When the point defect Al_B in h-boron nitride (space group P63/mmc) (overall spin moment 0 μB when the defect charge is 0, 1 μB when it is -1) is calculated with HSE06 (remark: one charge is never the lowest (negative U)), the mass-weighted displacement ΔQ between the charge states (0/-1) is 5.55 amu^½ Å and the largest displacement of an atom between the charge states (0/-1) is 0.62 Å.
We ran DD-r²SCAN on the point defect As_Ga in gallium(III) phosphide (overall spin moment 1 μB when the defect charge is +1, 0 μB when it is 0) and found that its mass-weighted displacement ΔQ between the charge states (+1/0) is 1.32 amu^½ Å and its largest displacement of an atom between the charge states (+1/0) is 0.08 Å.
When interstitial N in bixbyite In2O3 (space group Ia-3) (net spin 1 μB at charge +4 and 0 μB at charge +3, in a metastable form at charge +3) is calculated with HSE06 (remark: the same atoms are lower as another defect), the mass-weighted displacement ΔQ between the charge states (+4/+3) is 3.27 amu^½ Å and the largest displacement of an atom between the charge states (+4/+3) is 0.27 Å.
When interstitial Mo in α-Al2O3 (space group R-3c) (net spin 2 μB at charge +4 and 3 μB at charge +3) is calculated with r2SCAN (remark: the same atoms are lower as another defect; an unsure charge correction), the mass-weighted displacement ΔQ between the charge states (+4/+3) is 0.95 amu^½ Å and the largest displacement of an atom between the charge states (+4/+3) is 0.08 Å.
When Zn on Ga's site next to a vacancy of Ga in wurtzite GaN (space group P63mc) (net spin 1 μB at charge +1 and 0 μB at charge 0) is calculated with HISS (remark: the same atoms are lower as another defect), the mass-weighted displacement ΔQ between the charge states (+1/0) is 1.88 amu^½ Å and the largest displacement of an atom between the charge states (+1/0) is 0.12 Å.
When the C_Si defect near the polar-face SiO2/4H-SiC interface (amorphous SiO2 on 4H-SiC(000-1) (C face), interface no. 2, 5.2 Å from the interface into the SiO2, site with 4 O nearest neighbours) is calculated with HSE06 (remark: one site in one model; a metastable level; not converged with the cell's size; this method missed its lab check; includes rebonding), the mass-weighted displacement ΔQ between the charge states (-1/-2) is 12.1 amu^½ Å.
When a nearest-neighbor Mg_Si–Si_C pair in 4H-carborundum (on the quasi-cubic site of C and the quasi-cubic site of Si, net spin 1 μB at charge +3 and 2 μB at charge +2) is calculated with HSE06 (remark: it has rearranged away from the named sites; one charge is never the lowest (negative U)), the mass-weighted displacement ΔQ between the charge states (+3/+2) is 4.46 amu^½ Å and the largest displacement of an atom between the charge states (+3/+2) is 0.78 Å.
When the point defect Ti_Al in aluminium nitride (overall spin moment 1 μB when the defect charge is 0, 2 μB when it is -1) is calculated with r2SCAN, the mass-weighted displacement ΔQ between the charge states (0/-1) is 1.19 amu^½ Å and the largest displacement of an atom between the charge states (0/-1) is 0.12 Å.
We ran HSE06 on O interstitial near the interfaces of HfO2 on SiO2 on Si(110) (0.7 Å inside amorphous SiO2 from interface 1 between SiO2 and the upper (110) surface of Si, coordinated by 2 Si (q = 0) or 2 Si (q = -2)) (remark: one site in one model; one charge is only metastable; its rebonding leaves an atom further out short of a bond; the defect moves or rebonds away from this site; its depth differs with its charge; this method missed its lab check; includes rebonding) and found that its mass-weighted displacement ΔQ between the charge states (0/-2) is 15.8 amu^½ Å.
When the point defect Re_Ga in beta-gallia (space group C2/m) (Ga site with 6 O ligands, mean bond length 2.00 Å, net spin moment 2 μB when the charge is +2 and 3 μB when it is +1) is calculated with HISS, the mass-weighted displacement ΔQ between the charge states (+2/+1) is 1.70 amu^½ Å and the largest displacement of an atom between the charge states (+2/+1) is 0.11 Å.
When a nearest-neighbor C_Ge–C_Ge pair in germanium (overall spin moment 0 μB when the defect charge is 0, 1 μB when it is -1) is calculated with HSE06 (remark: the pair isn't bound at some charges), the mass-weighted displacement ΔQ between the charge states (0/-1) is 9.18 amu^½ Å and the largest displacement of an atom between the charge states (0/-1) is 0.98 Å.
We ran HISS on a nearest-neighbor Pt_Si–Te_Si pair in elemental silicon (overall spin moment 0 μB when the defect charge is +2, 1 μB when it is +1) and found that its mass-weighted displacement ΔQ between the charge states (+2/+1) is 2.00 amu^½ Å and its largest displacement of an atom between the charge states (+2/+1) is 0.11 Å.